Formula & Symmetry & Case & Functional & Remark & Electron effective mass m* [m_0] \\
\hline
cubic PbZrO3 & Pm-3m & - & r2SCAN & - & 0.29 \\
Sn₂ZrHfSe₈ & C2, monoclinic & -1% biaxial strain parallel to (010) & PBE & - & 0.62 \\
AlBiLa₂O₆ & C2/m, monoclinic & - & LDA & - & 1.16 \\
Zr₃HfO₈ & P4̄m2, tetragonal & - & r2SCAN & - & 0.90 \\
HgCd₅STe₅ & Cm, monoclinic & - & PBEsol & doubtful: the gap is so narrow that the bands may be inverted & 0.04 \\
cubic zirconium dioxide & - & - & PBEsol & - & 0.77 \\
AlScIn₂N₄ & Cm, monoclinic & +2% strain along the [100] axis, no transverse cell relaxation & r2SCAN+rVV10 & - & 0.20 \\
Ba2ZrTiO6 & P4/mmm & - & LDA & doubtful & 0.65 \\
WMoSSe₃ & P3m1, trigonal & uniaxial strain ∥ [0001]: -3% & LDA & doubtful & 0.54 \\
niningerite (magnesium sulphide) & - & +2% biaxial strain parallel to (001) & WC & - & 0.35 \\
BiCuBr₂I₂ & P2/m, monoclinic & at a pressure of 1.5 GPa & LDA & doubtful: the gap is so narrow that the bands may be inverted & 0.34 \\
MoW₃O₁₂ & I4mm, tetragonal & +2.4% biaxial strain parallel to (001) & PBEsol & doubtful: the gap is so narrow that the bands may be inverted & 0.23 \\